First-principles data

DFT-PBEsol run on La2ScAlO6 in I4/m, +1% uniaxial strain along [100] finished: theoretical E_g (direct) = 3.495 eV
GW (G0W0 from PBE) run on gallium phosphide in R-3m, -1.5% biaxial strain in the (0001) plane finished: theoretical E_g (direct) = 1.885 eV [experiment: unstrained GaP (zincblende, F-43m): smallest direct gap = 2.89 eV (0 K)]
HSE06@PBE run on ordered ZnS0.5Se0.5 in Pmn21 finished: theoretical E_g (direct) = 2.711 eV
HSEsol run on MoSSe, isolated sheet finished: theoretical E_g (direct) = 2.265 eV
DFT-PBE run on BSbO4 in P3121 finished: theoretical E_g (direct) = 2.323 eV
DFT (LDA) run on MgGe3Cd2O6 in P4mm, at 3 GPa finished: theoretical E_g (direct) = 1.065 eV
GW (G0W0 from PBE) run on 4H-zinc sulfide, started as P63mc (form 1) finished: theoretical E_g (direct) = 3.290 eV [experiment: band gap = 3.85 eV (4H)]
DFT (LDA) run on Zr2SnPtSe8, isolated sheet, +0.8% uniaxial strain along a shortest lattice vector finished: theoretical E_g (direct) = 0.345 eV